First-principles data

Q: What does DFT (r2SCAN) give for the neutral point defect Ar(i) in tetragonal SnInAg14 in P4/mmm (simulation box of 32 atoms)?
A: The electronic density of states near the Fermi level (within about 0.4 eV) is 0.266 states/eV per atom.

Q: What does DFT (r2SCAN) give for the neutral point defect V(O) (site 3 of 4) in monoclinic Zn6CdO7 in C2 (simulation box of 28 atoms)?
A: The average nearest-neighbor outward relaxation at the defect site is -0.185 angstrom and the maximum change in position of a host atom is 0.215 angstrom.

Task: estimate the rVV10 result for monoclinic CdV2Cl6 in C2/m (remark: not the ground state; without LO-TO splitting).
Answer: highest-frequency Γ mode without LO–TO splitting 273 cm-1

Q: What does DFT (LDA) give for tetragonal Ir4RuY5 in P4/mmm (remark: doubtful)?
A: The electronic density of states near the Fermi level (within about 0.2 eV) is 0.502 states/eV per atom.

Q: What does optB88-vdW give for a (100) slab of orthorhombic Pt2LaGe in Pnma (11.4 Å thick film)?
A: The electron work function is 4.7 eV.

Q: What does HISS give for the (100) surface of MgC2 in P42/mnm (15.7 Å film)?
A: The electron affinity (EA) is 3.8 eV.

Q: What does DFT (r2SCAN) give for the point defect Ga(Sn) in tetragonal SnIn2CdAs4 in I-42m (substituted fraction x = 1/4)?
A: The cell parameter a is 6.080 angstrom, the lattice parameter c is 12.12 angstrom, the mean dopant–neighbour distance over the 4 closest atoms is 2.474 angstrom and the lattice volume change on a per-atom basis is -1.623 %.

Q: What does OFR2 give for a (0001) slab of NiLi2O2 (with a thickness of about 10 Å)?
A: The total magnetic moment per atom is 0.4 μB per atom.